First-principles data

With PBE0@PBE, we obtain for cubic potassium hexabromorhenate [Fm3̄m, No. 225] (remark: not the ground state) a magnetic moment of 0.3 μ_B/atom.
Calculations on Br6 Sc1 V1 [P3̄1m, No. 162] (under uniaxial strain of +2% in the [11̄00] direction, other dimensions fixed) with rVV10 yield a magnetic moment of 0.2 μ_B/atom.
Calculations on Ba2 O6 Ru1 Sn1 [P4/mmm, No. 123] (+1% (001) biaxial strain) with HSEsol (remark: doubtful) yield a magnetic moment of 0.2 μ_B/atom.
Calculations on Cr1 O4 W1 [Cmmm, No. 65] (under uniaxial strain of +1.5% in the [001] direction, other dimensions fixed) with RPBE yield a magnetic moment of 0.0 μ_B/atom.
Calculations on Re2 Se3 Te1 [P3m1, No. 156] with PBE yield a magnetic moment of 0.1 μ_B/atom.
With r2SCAN, we obtain for orthorhombic PVO₄ [Cmcm, No. 63] (-2.25% (001) biaxial strain) a magnetic moment of 0.3 μ_B/atom.
With PBEsol, we obtain for MnCoNi2 [Pmmm] (+1% uniaxial strain along [001], other dimensions held) a magnetic moment of 0.0 μ_B/atom.
Calculations on vanadium dioxide [I4/mmm, No. 139] (under uniaxial strain of +3% in the [001] direction, other dimensions fixed) with PBEsol yield a magnetic moment of 0.3 μ_B/atom.